Calculated properties

According to MACE-MPA-0 (machine-learned potential), a Bi-on-Se substitution (Bi_Se) (next to 1 Cu and 2 Sb) in Ba1 Cu2 Sb2 Se6 [No. 2] (1 in 18) has a substitution energy E_sub of 0.73 eV.
At the SG4 level, a neutral Rh monovacancy (V_Rh) (site 2 of 4) in La1 Mg3 Rh8 [No. 8] (36-atom cell) shows an electronic DOS in a window of about ±0.4 eV centered on the Fermi energy of 0.952 states/eV per atom.
At the mBEEF level, Ag2 Al3 [No. 12] shows an electronic DOS in a window of about ±0.4 eV centered on the Fermi energy of 0.320 states/eV per atom.
According to MGGAC, a Bi-on-Si substitution (Bi_Si) in Ca1 Hf1 O5 Si1 [No. 15] (1 in 4) has a total spin magnetic moment of the cell of 1 Bohr magnetons and a highest spin moment of any atom of 0.237 Bohr magnetons.
At the HSE06 hybrid DFT level, the (110) face of copper(II) molybdate (CuMoO4) [No. 63] (4.8 Å film) (remark: doubtful) shows a calculated bandgap of 3.45 eV.
According to HSE06 hybrid DFT, Ag4 Cd1 Hg1 Se2 Si2 Te6 [No. 8] has a cell volume per atom of 30.2 A^3/atom.
At the r2SCAN meta-GGA level, the (100) surface of CaLa2Pt2 [P4/mbm] (7.9 Å film) shows a surface energy σ of 0.80 J/m2.
According to HSE06 hybrid DFT, Cr1 Ir5 Ti6 [No. 65] has a calculated bandgap of 0.00 eV.
At the r2SCAN+D4 level, an As-on-S substitution (As_S) (next to 3 Ca and 3 Sb) in Ca3 S4 Sb2 Te2 [No. 166] (1 in 16) shows a substitution energy E_sub of 2.04 eV.
According to DFT-LDA, the (100) surface of RhAg2F8 [C2/m] (9.6 Å film) (remark: doubtful: it includes the strain energy of another functional's geometry) has a surface energy σ of 0.45 J/m2.
At the r2SCAN meta-GGA level, orthorhombic BVO(010) surface (11.9 Å film) shows an ionisation energy of 7.70 eV.
According to DFT (PBEsol), Hf5 In2 Nb1(100) surface [No. 139] (8.7 Å film) has a workfunction of 4.11 eV.
At the DFT (PBEsol) level, Ir2 La2 Ni1(100) surface [No. 71] (4.3 Å film) shows a workfunction of 2.83 eV.
At the optB88-vdW level, a Ge-on-In substitution (Ge_In) in In2 N1 Y6 [No. 225] (1 in 8) shows an electronic DOS in a window of about ±0.4 eV centered on the Fermi energy of 0.754 states/eV per atom.
At the HSE06+D3 level, titanium triselenide (TiSe3) [No. 11] shows a cell volume per atom of 21.6 A^3/atom.
At the r2SCAN+rVV10+SOC level, La4 Pb1 Pt3 [No. 25] shows an electronic DOS in a window of about ±0.4 eV centered on the Fermi energy of 0.633 states/eV per atom.
According to r2SCAN meta-GGA, an In-on-Al substitution (In_Al) (4-fold site) in Al3 Cu1 Pt4 Sr2 [No. 115] (1 in 12) has a substitution energy E_sub of 0.46 eV.
According to HSE06 hybrid DFT, Nb1 Ta3 Zn4 [No. 107] has a bulk modulus K of 123 GPa.
At the TM level, Ni2 Si6 Ti1(10-10) surface [No. 164] (12.8 Å film) shows an electronic DOS in a window of about ±0.2 eV centered on the Fermi energy of 0.368 states/eV per atom.
At the r2SCAN meta-GGA level, Al1 La4 Sn3 [No. 25] shows an electronic DOS in a window of about ±0.4 eV centered on the Fermi energy of 0.793 states/eV per atom.
According to r2SCAN meta-GGA, Cl substituting for Se (site 2 of 2) in La6IrP2Se3 [P-1] (1 in 9) has an a-axis lattice constant of 4.258 Å, a b of 8.732 Å, a lattice parameter c of 9.603 Å, a mean dopant–neighbour distance over the 6 closest atoms of 3.183 Å and a ΔV_atom/V_atom of -0.247 %.
At the GFN1-xTB (tight binding) level, a neutral Ge interstitial in SnGe13 [Imm2] (28-atom cell) shows an electronic DOS in a window of about ±0.4 eV centered on the Fermi energy of 0.258 states/eV per atom.
At the DFT-LDA level, a neutral Al-on-Ga antisite (Al_Ga) in Al1 Be1 Ga1 Te4 [No. 82] (35-atom cell, from the pure elements) (remark: doubtful: it includes the strain energy of another functional's geometry) shows a defect formation enthalpy ΔH_f of -0.30 eV.
At the r2SCAN meta-GGA level, a neutral K vacancy in KH8N3 [C2221] (48-atom cell) (remark: doubtful: the result may have an error that comes from the set-up or the analysis) shows an average displacement of first-nearest-neighbor atoms away from the defect site of 0.075 Å.